Simulation summary

- SbP5 (space group Cm), neutral P vacancy (site 2 of 5), 60-atom cell: r2SCAN+rVV10 theoretical highest occupied to lowest unoccupied eigenvalue gap 0.000 eV
- 4H-ZnS (space group P63mc), Bi substituting for S (site 2 of 2), 1 in 16: HSE06 theoretical highest occupied to lowest unoccupied eigenvalue gap 0.000 eV
- CuP2O4H4 (space group P21/c): HSE06+D3(BJ) theoretical highest occupied to lowest unoccupied eigenvalue gap 4.201 eV, largest on-site spin moment 0.776 μ_B
- cubic BaSnO3 (space group Pm-3m), Fe substituting for Sn, 1 in 8: PBEsol theoretical highest occupied to lowest unoccupied eigenvalue gap 0.000 eV
- CsRbAgSb (space group P21/m), neutral Ag interstitial, 32-atom cell: r2SCAN theoretical highest occupied to lowest unoccupied eigenvalue gap 0.000 eV
- chalcopyrite ZnSiAs2 (space group I-42d), Te substituting for As, 25% Te: HSE06 theoretical highest occupied to lowest unoccupied eigenvalue gap 0.000 eV
- zincblende InN, F atom occupying a N lattice site (F_{N}), 1 out of 16: vdW-DF3-opt2 theoretical highest occupied to lowest unoccupied eigenvalue gap 0.000 eV
- AsP, Ge atom occupying an As lattice site (Ge_{As}) in a sheet, doped with 12.5% germanium: HSE06 theoretical highest occupied to lowest unoccupied eigenvalue gap 1.189 eV, total spin moment per cell 1 μ_B, largest on-site spin moment 0.214 μ_B
- AlCuCoTa (space group F-43m), Mn atom occupying a Co lattice site (Mn_{Co}), 1 out of 8: TASK (remark: doubtful: the moment doesn't fit the electron count, so bands are partly filled on this k-mesh) theoretical highest occupied to lowest unoccupied eigenvalue gap 0.000 eV
- SnSi8C (space group P1), neutral Si vacancy (V_{Si}) (site 8 of 8), 30-atom simulation cell: r2SCAN+rVV10 theoretical highest occupied to lowest unoccupied eigenvalue gap 0.000 eV
- Mo3WS6Te2 (space group P-6m2): mBEEF theoretical highest occupied to lowest unoccupied eigenvalue gap 0.000 eV
- SnPb2Se2Te (space group P3m1), neutral Sn on the Pb site (Sn_{Pb}) (next to 3 Se and 3 Te), 24-atom simulation cell: HISS+SOC (remark: doubtful: the cells may differ in a second way, such as a distortion that only some of them made, so their differences needn't come from the stated change) theoretical highest occupied to lowest unoccupied eigenvalue gap 0.152 eV
- pilsenite (Bi4Te3) (space group R-3m), Y substituting for Bi (6-fold site), 1 in 16: optB88-vdW theoretical highest occupied to lowest unoccupied eigenvalue gap 0.116 eV
- CuRbO2 (space group C2/c), Ba atom occupying a Rb lattice site (Ba_{Rb}), 1 out of 8: DSH theoretical highest occupied to lowest unoccupied eigenvalue gap 1.317 eV, total spin moment per cell 1 μ_B, largest on-site spin moment 0.772 μ_B
- InTiHf2N (space group P4/mmm), neutral Ti on the In site (Ti_{In}), 30-atom simulation cell: TM theoretical highest occupied to lowest unoccupied eigenvalue gap 0.000 eV
- Tl2ScSbTe4 (space group P2/m), Pb atom occupying a Tl lattice site (Pb_{Tl}) (site 1 of 2), 1 out of 8: PBEsol theoretical highest occupied to lowest unoccupied eigenvalue gap 0.000 eV
- Ag3AuSe2 (space group I4132), Bi substituting for Se, 12.5% Bi: PBEsol theoretical highest occupied to lowest unoccupied eigenvalue gap 0.000 eV
- betaII-MnLi2SiO4, Cu atom occupying a Mn lattice site (Cu_{Mn}), 1 out of 4: RS-DDH theoretical highest occupied to lowest unoccupied eigenvalue gap 3.353 eV, total spin moment per cell 16 μ_B, largest on-site spin moment 4.299 μ_B
- In2Ge2O7 (space group Fd-3m), Re substituting for Ge, 1 in 8: HSE12s theoretical highest occupied to lowest unoccupied eigenvalue gap 1.722 eV, total spin moment per cell 3 μ_B
- monoclinic BaBiO3 (space group C2/m), As substituting for Bi (site 1 of 2), 12.5% As: PBEsol theoretical highest occupied to lowest unoccupied eigenvalue gap 0.070 eV
- NaKGeO3 (space group Pna2_1), neutral Ge vacancy (V_{Ge}), 48-atom simulation cell: PBE0 theoretical highest occupied to lowest unoccupied eigenvalue gap 2.706 eV, total spin moment per cell 2 μ_B, largest on-site spin moment 0.760 μ_B
- Ga7P6Sb (space group R3m), neutral Sb on the Ga site (Sb_{Ga}) (site 4 of 7), 42-atom simulation cell: CAM-B3LYP theoretical highest occupied to lowest unoccupied eigenvalue gap 2.358 eV
- 2H-CuYO2 (space group P6_3/mmc), Re atom occupying an Y lattice site (Re_{Y}), 1 out of 8: HSE06 theoretical highest occupied to lowest unoccupied eigenvalue gap 1.240 eV, total spin moment per cell 2 μ_B, largest on-site spin moment 1.135 μ_B
- IrSc3O6 (space group R-3), neutral Ir vacancy (V_{Ir}) (site 2 of 2), 40-atom simulation cell: DD-RSH-CAM theoretical highest occupied to lowest unoccupied eigenvalue gap 2.817 eV, total spin moment per cell 1 μ_B, largest on-site spin moment 0.810 μ_B
- MgO, Co atom occupying a Mg lattice site (Co_{Mg}), 1 out of 27: LDA+U+SOC theoretical highest occupied to lowest unoccupied eigenvalue gap 3.280 eV
- BaLi2SiTe4 (space group I-42m), Sb atom occupying a Te lattice site (Sb_{Te}), 1 out of 16: HSE06 theoretical highest occupied to lowest unoccupied eigenvalue gap 0.766 eV, total spin moment per cell 1 μ_B, largest on-site spin moment 0.275 μ_B
- ZrHfSe3Te (space group C2/m), neutral Hf on the Zr site (Hf_{Zr}) (next to 6 Se), 36-atom simulation cell: rVV10 theoretical highest occupied to lowest unoccupied eigenvalue gap 0.000 eV
- VMoTe4 (space group P-3m1), neutral Te vacancy (Vac_{Te}) (site 4 of 4), 36-atom simulation cell: r2SCAN+rVV10 (remark: doubtful: the moment doesn't fit the electron count, so bands are partly filled on this k-mesh) theoretical highest occupied to lowest unoccupied eigenvalue gap 0.000 eV
- scheelite-type MoSrO4 (space group I4_1/a), Ru atom occupying a Sr lattice site (Ru_{Sr}), 1 out of 4: HSE06 theoretical highest occupied to lowest unoccupied eigenvalue gap 2.551 eV, total spin moment per cell 4 μ_B, largest on-site spin moment 3.342 μ_B
- hexagonal WSi2, Ru atom occupying a Si lattice site (Ru_{Si}), doped with 16.7% ruthenium: HSE06 theoretical highest occupied to lowest unoccupied eigenvalue gap 0.000 eV
- TmAl3B4O12 (space group R32): HISS theoretical highest occupied to lowest unoccupied eigenvalue gap 5.729 eV, largest on-site spin moment 1.984 μ_B
- AgCuHgGeTe4 (space group I-4): optPBE-vdW theoretical highest occupied to lowest unoccupied eigenvalue gap 0.000 eV